Calculated properties

crystal; space group; system; functional; remark; Seebeck coefficient at 900 K and a carrier concentration of 1e+18 cm⁻³ [μV/K]; Seebeck coefficient at 900 K and a carrier concentration of 1e+19 cm⁻³ [μV/K]; Seebeck coefficient at 900 K and a carrier concentration of 1e+20 cm⁻³ [μV/K]; Seebeck coefficient at 900 K and a carrier concentration of 1e+21 cm⁻³ [μV/K]
hexagonal ErAgGe; P6̄2m; conduction-band electrons; r2SCAN + SOC; The undoped crystal's own electrons and holes change the coefficient by 10 μV/K or more up to 10²⁰ per cm³ at 300 K, up to 10²¹ at 600 K and up to 10²¹ at 900 K, and the second set's often at heavier doping and lower temperature too. Those values hang on the overlap, and on giving electrons and holes the same relaxation time. r2SCAN can close a real gap. In the DFT code and without spin-orbit coupling, HSE06 gives these bands no gap; -8; -8; -14; -37
triclinic Al₂Si₄O₁₀(O₂); P1̄; conduction-band electrons; r2SCAN + SOC; The electrons are so heavy that they may hop rather than move in bands, which the calculation assumes; -761; -563; -363; -158